First-principles data

## clean Cu(111) surface, tricarbonyl(trimethylenemethane)ruthenium adsorbed on a full inhibitor layer of 2,2,6,6-tetramethyl-3,5-heptanedione (enol) (bound by Hthd → C11H19O2* + ½ H2; 1.3 per nm²), less one molecule per cell,, 1.48 nm² cell
transition-state theory on optB88-vdW//r2SCAN+rVV10 results
remark: not checked against measurements; the inhibitors move aside, over an unknown barrier; with estimated vibrations
activation energy for molecular desorption from the Arrhenius equation at 250 °C: 0.78 eV
lg(k_des/s⁻¹), molecular desorption, T = 150 °C: 8.3
lg(k_des/s⁻¹), molecular desorption, T = 250 °C: 10.1
lg(k_des/s⁻¹), molecular desorption, T = 350 °C: 11.3

## perovskite-type SrHfO3, (001) film at -1% biaxial strain, space group P21/m, pseudocubic axes a ≤ b
r2SCAN+rVV10 results
remark: not checked against measurements
a-axis length: 4.035 Å
cell length b: 4.035 Å
c lattice parameter: 4.106 Å
cell volume divided by the number of formula units: 66.84 Å3
average M–X–M angle between connected octahedra: 157.0 °
maximum deviation of the cell angles from 90°: 0.2 °

## underdense amorphous InGaZnO4 of density 5.53 g/cm³, O atom (bonded to 3 Ga; 2.79 Å from the defect) at an O vacancy holding one H (charge +1; as H on metal; the missing O was bonded to 1 In, 1 Ga and 1 Zn; nearest metals Zn at 1.9 Å, In at 2.1 Å, Ga at 2.7 Å, Zn at 3.4 Å and Zn at 3.4 Å)
r²SCAN results
remark: such values missed their lab check; a learned potential made the glass; includes a lasting rearrangement of the glass
¹⁷O QCC (C_Q): -3.53 MHz
electric field gradient asymmetry parameter: 0.63

## the reaction Pt(Cp)* + H* → Pt* + CpH* on Si-terminated PtSi(011) (axes b < a < c)
rev-vdW-DF2 results
remark: this method missed its lab check; only an estimate, as no saddle converged
activation barrier from reactants adsorbed at infinite separation: 1.54 eV

## Hf-doped InGaZnO4 (R3m, 4% of Ga sites, 4.9×10²⁰ cm⁻³), crystal with Ga and Zn in separate layers, periodic array of neutral dopants, at the undoped r2SCAN lattice, no spin-orbit coupling
TASK on r2SCAN geometries results
remark: not checked against measurements
εF − εc for rigid undoped-host bands at matched electron concentration: 0.714 eV
DOS at the Fermi level in the rigid-band approximation (undoped host, same electron density): 1.2e+21 per eV per cm³

## amorphous In-Ga-Zn oxide (In:Ga:Zn = 1:3:6), O atom (neighbours Zn at 1.85 Å (which has 3 O), Zn at 1.90 Å (4 O), Zn at 1.94 Å (4 O); 2.81 Å from the defect) at an O vacancy (charge 0; the missing O was bonded to 1 In, 1 Ga and 1 Zn; nearest metals Ga at 1.7 Å, In at 1.8 Å, Zn at 2.5 Å, Zn at 3.3 Å and Zn at 3.5 Å)
r2SCAN with half a core hole results
remark: such values missed their lab check; a learned potential made the glass
O K-edge absorption onset shift relative to the same atom without the defect: -0.44 eV
change in oxygen K-edge X-ray absorption centroid energy from that of the same atom without the defect: -0.14 eV

## Ta(NMe2)5 adsorbed on bare Ge(100), with buckled dimers (p(2×2)), coverage 0.78 per nm², intact
rev-vdW-DF2//r2SCAN+rVV10 results
remark: the same calculation in r2SCAN+rVV10 missed its lab check; partly dissociated, with a bond stretched by over 18%; at best metastable, as a reacted form is lower in r2SCAN+rVV10
adsorption energy E_ads (negative = exothermic): -1.12 eV

## 4H-SiC (space group P63mc), interstitial Ta, net spin 1 μB at charge +4 and 0 μB at charge +3
DD-r2SCAN results
remark: the same atoms are lower as another defect; an unsure charge correction; such values missed their lab check
E_rel (q = +4, from the q = +3 geometry): 0.44 eV
Huang–Rhys factor in charge state +4, starting from the geometry of charge state +3: 17
effective phonon energy ħΩ in charge state +4, along the +4/+3 configuration coordinate: 22 meV
E_rel (q = +3, from the q = +4 geometry): 0.50 eV
Huang–Rhys factor in charge state +3, starting from the geometry of charge state +4: 18
effective phonon energy ħΩ in charge state +3, along the +4/+3 configuration coordinate: 24 meV

## gas-phase reaction Co(acac)(CO)2 + H2 → CoH(CO)2 + Hacac, acac: acetylacetonato
PBE0-D3(BJ) results
remark: not checked against measurements; the saddle lies below the separated products; a ground state's spin is unsure; oxidative addition wasn't searched
enthalpy of activation at 298 K (one step, relative to separated reactants): 87.6 kJ mol⁻¹
entropy of activation at 298 K and 1 bar (elementary step, from separated reactants): -107 J/(mol K)

## β-Si3N4(0001) with 6.0 NH2 and 6.0 NH per nm², adsorbed product of the step N-BCl2* + NH3 → N-BCl(NH2)* + HCl (earlier: BCl3 binds at N-H and loses Cl as HCl), coverage 0.67 per nm²
r2SCAN on r2SCAN+rVV10 geometries results
remark: the product may have lower forms
ΔE_vac relative to the adsorbate-free surface: 0.59 eV

## clean W(110) surface, reaction [C4H10O3P]H* + Mo(NtBu)2(NMe2)2 → [C4H10O3P]Mo(NtBu)2(NMe2)* + HNMe2 (Mo(NtBu)2(NMe2)2 = bis(tert-butylimido)bis(dimethylamido)molybdenum) at a full inhibitor layer of butylphosphonic acid (bound by BuPO3H2 → PC4H10O3* + ½ H2; 5.4 per nm²), less one molecule per cell,, 1.48 nm² cell, gas at 10 Pa
transition-state theory on rev-vdW-DF2//r2SCAN+rVV10 results
remark: not checked against measurements; a product has no bond to the surface, and might desorb; from a constrained structure, not a true saddle; other bonds change too; the reference layer relaxed to a lower form; the top may be a constrained point on the way into the layer; with estimated vibrations
log10(r_net / s⁻¹) per site at 150 °C, competing reactions neglected: -12.0
log10(r_net / s⁻¹) per site at 250 °C, competing reactions neglected: -10.9
log10(r_net / s⁻¹) per site at 350 °C, competing reactions neglected: -10.2

## interstitial oxygen in amorphous gallium zinc oxide (Ga:Zn = 5:1), at a site where it rests at charge 0 as a peroxide ion, with O bonded to Ga at 1.88 Å, Zn at 2.33 Å, and O bonded to Ga at 1.96 Å, Zn at 2.05 Å, Fermi level at the conduction band minimum, against ½O2
HSE06 (relaxed in HSE06) results
remark: a learned potential made the glass; not checked against measurements, and a related check on crystals missed; one site in one model
formation energy in charge state 0: 1.42 eV
formation energy in charge state -1: 0.56 eV
formation energy in charge state -2: -1.24 eV

## SiHOC(CF3)(CHC(CF3)(O)) on Ir(111)
optB88-vdW//rev-vdW-DF2 results
remark: the same calculation in rev-vdW-DF2 missed its lab check
formation energy against H2O(g), CH4(g), SiH4(g), HF(g) and H2(g): 5.96 eV

## alpha-GaN, v_N center, charge 0, spin 1/2, about Cs symmetry, nucleus: Ga with 4 N at 1.94 to 1.95 Å, 5.57 Å from the atom with the most spin, mean of 4 alike
PBEsol on HSE06 geometries results
integrated spin magnetization in the atom's Voronoi volume: 0.007 electrons

## SiO2 on (001)-oriented Si0.75Ge0.25 strained to match the silicon lattice, interstitial H (charge +1; 1.0 Å into the amorphous SiO2 from the interface; nearest its centre are H at 0.0 Å, O at 1.0 Å and O at 1.8 Å) in a stack
PBEsol on HSE06 geometries results
remark: atoms' shifts narrowly missed their lab check; one small model of the interface; the alloy is an ordered stand-in
initial-state contribution to the defect-induced O 1s binding-energy shift of an atom 1.0 Å from the defect's center: 2.40 eV
initial-state contribution to the defect-induced O 1s binding-energy shift of an atom 1.8 Å from the defect's center: 1.09 eV
defect-induced ΔEB(Si 2p) (initial state, averaged over 2 atoms 2.4 Å from the defect center): 0.93 eV
defect-induced ΔEB(O 1s) (initial state, averaged over 2 atoms 2.6 Å from the defect center): 0.68 eV
initial-state contribution to the defect-induced Si 2p binding-energy shift of an atom 2.9 Å from the defect's center: 0.63 eV
initial-state contribution to the defect-induced O 1s binding-energy shift of an atom 3.0 Å from the defect's center: 0.51 eV

## ordered Hf0.5Zr0.5O2 (space group No. 7), v_Zr center, net spin 1 μB at charge -1 and 0 μB at charge -2
HISS results
remark: the host also self-traps holes; such barriers missed their lab check, and real ones can be far lower
Marcus barrier for hole capture in charge state -2: 0.07 eV

## Sn3Sr (space group No. 166), r2SCAN structure
PBEsol + Boltzmann transport with a constant relaxation time results
remark: the same calculation in r2SCAN missed its lab check on Hall coefficients for a constant mean free path
ordinary Hall coefficient R0 at 295 K in a weak field parallel to a (negative for electron-like carriers): 6.06 ×10⁻¹⁰ m³/C
normal Hall coefficient at 295 K in a weak magnetic field parallel to c (negative for n-type conduction): 7.83 ×10⁻¹⁰ m³/C
direction-averaged ordinary low-field Hall coefficient RH at 295 K (negative for electrons): 6.65 ×10⁻¹⁰ m³/C

## Ag at the Σ5 (310)[001] symmetric tilt grain boundary in fcc Rh, substituting for Rh, 4.38 solute atoms per nm²
r²SCAN results
remark: the solute changed the boundary's structure
shortest Ag–Rh interatomic distance: 2.73 Å
net atomic charge of the Ag solute from Bader analysis: 0.12 e
increase in normal expansion over the pure, solute-free grain boundary: 0.06 Å

## YAG (Al5Y3O12), B_i center
r2SCAN with HSE06 band edges results
remark: a lower state may be missing; an unsure finite-size correction; the host's gap may be too narrow
(+3/+1) thermodynamic transition level above the valence band edge: 4.51 eV
(+3/+1) thermodynamic transition level below the conduction band edge: 1.75 eV

## tetragonal (P42/nmc) Hf0.5Zr0.5O2 with Gd on 6.25% of the cation sites, Ga on 6.25% of the cation sites and compensating vacancies on 3.12% of the O sites, stress-free, one quasi-random Hf14Zr14Gd2Ga2O62 cell
LDA results
remark: not checked against measurements
shortest edge length of the pseudo-cubic unit cell: 5.030 Å
intermediate pseudocubic lattice parameter: 5.063 Å
pseudocubic long-axis length: 5.066 Å

## CHNH(ads) on Mo5Si3(110) with Si termination
rev-vdW-DF2 results
remark: this method missed its lab check
formation energy taking CH4(g), NH3(g) and H2(g) as reference states: 0.86 eV

## gaseous [AlEt3]2
PBE0-D3(BJ) results
shortest Al-C bond length (center to ligand): 1.967 Å
max. Al-C bond length (central atom to ligand): 2.164 Å
q_IAO of the central Al: 1.01 e
QTAIM charge on the central Al: 2.32 e
M···M distance (M = central atom): 2.538 Å

## gas-phase formation of AlH(CH3)Cl and BCl2CH3 from AlH(CH3)2 and BCl3 via ligand exchange
ωB97X-D3(BJ) results
length of the new aluminum–chlorine bond in the first reaction product: 2.10 Å
MBO(Al–Cl) for the new bond in the first product: 1.16
Hirshfeld atomic charge of aluminum in product 1: 0.55 e
length of the newly formed B–C bond in the second product: 1.56 Å
second-product Mayer bond order for the newly created B–C bond: 1.21
Hirshfeld charge on B in the second product: 0.18 e

## MeCHO adsorbed on amorphous SiO2 with 2.1 OSiMe3 and 2.1 OH per nm², coverage 0.69 per nm², intact
HSE06-D3//r2SCAN+rVV10 results
remark: not checked against measurements; distant slab atoms move, so it may depend on the cell's size; one small patch, and a learned potential made the glass; the surface is metastable, as it has a lower form; at best metastable, as a reacted form is lower in r2SCAN+rVV10
adsorption energy E_ads (negative = exothermic): -0.60 eV